DFT results

AsB₅P₂Sb₂ [P1]
functional: DFT (r2SCAN)
CBM effective mass: 0.29 m_e

Ba2HgO2Br2 [C2/m]
functional: DFT (r2SCAN)
CBM effective mass: 0.54 m_e

Rb2MgHF3 [Immm]
functional: DFT-PBEsol
CBM effective mass: 0.70 m_e

MoS₄W [Pc]
functional: HSEsol
remark: doubtful
CBM effective mass: 0.60 m_e

CdMgS₂Se₄Zn₄ [P1]
functional: DFT (r2SCAN)
CBM effective mass: 0.16 m_e

Ca₂Cd₂P₃ [C2/m]
functional: DFT-PBEsol
CBM effective mass: 0.23 m_e

Cl₆PdTl₂ [Fm3̄m]
functional: optB88-vdW
CBM effective mass: 0.57 m_e

Ga₂In₂N₅Sc [Cm]
functional: DFT (LDA)
CBM effective mass: 0.20 m_e

AlInSe₂ [Cc]
functional: DFT (r2SCAN)
CBM effective mass: 0.26 m_e

AuBr₄Fr₅ [I4/mmm]
functional: HISS
CBM effective mass: 0.41 m_e

CdO₃SnZn [P2₁/m]
functional: r2SCAN+D3(BJ)
CBM effective mass: 0.40 m_e

barium hafnium sulfide [Cmcm]
functional: HISS
remark: doubtful
CBM effective mass: 0.49 m_e